Q: What does HSE06 on r2SCAN geometries give for interstitial Ag at the 30° Shockley partial in Si [Fd-3m] (Burgers vector 1/6⟨112⟩, line along ⟨110⟩, glide plane (111), core structure: glide set, with its core atoms paired along the line, one defect per 15.4 Å of line) (remark: the same calculation in r2SCAN missed its lab check)?
A: The defect–dislocation binding energy for q = +1, positive for attraction is 1.33 eV.